| Formula | Symmetry | System | Theory | Remark | Result |
|---|---|---|---|---|---|
| beta-Si3N4 | P63/m | B on Si's site next to a vacancy of N, charge +1, spin 1/2, on the N site with 3 Si at a mean 1.73 Å, about Cs symmetry, nucleus: N with 3 Si at 1.69 to 1.75 Å, 1.69 Å from the atom with the most spin | r²SCAN on HSE06 geometries | this charge is never the stable one; in a test radical the isotropic part was over 25% off the all-electron value | a_iso(¹⁴N) 23.5 MHz; nitrogen-14 anisotropic hyperfine parameter (A∥ − a)/2 4.29 MHz |
| w-aluminum nitride | - | nitrogen self-interstitial (N_i), charge 0, spin 1/2, about Cs symmetry, nucleus: N with 4 Al at 1.86 to 1.91 Å, 2.8 Å from the atom with the most spin, mean of 2 alike | HSE06 hybrid DFT | - | a_iso(¹⁴N) 2.92 MHz; nitrogen-14 anisotropic hyperfine parameter (A∥ − a)/2 0.95 MHz; C_Q(¹⁴N) -0.51 MHz; η 0.16; Voronoi spin population of the atom 0.015 electrons; s contribution to the site's PAW-sphere spin magnetisation 0.001 electrons |
| sinoite (disilicon dinitride oxide) | - | fluorine-hydrogen pair (F_O–H_i), charge -1, spin 1/2, about Cs symmetry, nucleus: N with 3 Si at 1.71 to 1.79 Å, 1.79 Å from the atom with the most spin, mean of 2 alike | r²SCAN on HSE06 geometries | this charge is never the stable one; in a test radical the isotropic part was over 25% off the all-electron value | a_iso(¹⁴N) 21.2 MHz; nitrogen-14 anisotropic hyperfine parameter (A∥ − a)/2 1.73 MHz |
| wurtzite GaN | P63mc | interstitial N next to interstitial N, charge +1, spin 1/2, about C1 symmetry, nucleus: N with 1 N at 1.40 Å and 3 Ga at 1.94 to 2.01 Å, 1.4 Å from the atom with the most spin | PBEsol on HSE06 geometries | - | a_iso(¹⁴N) -0.71 MHz; nitrogen-14 anisotropic hyperfine parameter (A∥ − a)/2 2.43 MHz; C_Q(¹⁴N) 3.98 MHz; Voronoi spin population of the atom 0.044 electrons |
| h-BN | P63/mmc | vacancy of B next to a vacancy of N, at the measured lattice, charge -1, spin 1/2, about C2v symmetry, nucleus: N with 2 B at 1.39 to 1.40 Å, with the most spin, mean of 2 alike | DD-PBE0 on HSE06 geometries | - | a_iso(¹⁴N) 111 MHz; nitrogen-14 anisotropic hyperfine parameter (A∥ − a)/2 22.2 MHz; Voronoi spin population of the atom 0.448 electrons |